Comparing methods with experiment: cohesive energy

TlI (Cmcm). Measurements give 425 kJ/mol, or 2.2 eV per atom (heats of formation) and 2.1 eV per atom. Calculations give 2.63 eV/atom with r²SCAN+rVV10, 2.32 eV/atom with DFT (PBE) and 2.42 eV/atom with DFT (r2SCAN).

Mn2O3 (Ia-3). Measurements give 2267.9 kJ/mol, or 4.701 eV per atom (298.15 K, atomisation enthalpy at 298 K). Calculations give 5.07 eV/atom with DFT (r2SCAN).

B1 SrTe. Measurements give 660 kJ/mol, or 3.42 eV per atom (heats of formation) and 165 kcal/mol, or 3.58 eV per atom. Calculations give 3.76 eV/atom with DFT (PBE), 4.083 eV/atom with diffusion Monte Carlo on cohesion (with LDA's fixed nodes) and 4.07 eV/atom with DFT (r2SCAN).

greenockite (CdS). Measurements give 538 kJ/mol, or 2.79 eV per atom (heats of formation). Calculations give 2.99 eV/atom with r²SCAN+rVV10, 2.82 eV/atom with DFT (r2SCAN) and 2.56 eV/atom with DFT (PBE).